crystal  system  theory  remark  smallest bonded Zn–O distance [Å]  maximum Zn–O bond length [Å]  length of the Zn-Cl bond to the adsorbed species [Å]
bare amorphous InGaZnO4  surface Zn atom (bonded to 3 O, and to Cl of the adsorbate; 1.6 Å below the adsorbate-free surface's top heavy atom; one of 2 alike) beside reacted MoO2Cl2 (split into ClMoO2 (on Ga and O) and Cl (on Zn)), coverage 0.86 per nm²  r²SCAN+rVV10  one small patch, and a learned potential made the glass; other products may be lower  1.90  2.04  2.28